Simulation summary

ωB97M-V/SMD//B3LYP-D4 with no outer waters predicts that [AuBr3(H2O)] dissolved in water (SP-4 geometry, singlet spin state) has a lowest Wiberg bond order from Au to Br of 0.45, a highest Wiberg bond order from Au to Br of 0.64 and a Wiberg bond order from Au to water of 0.22.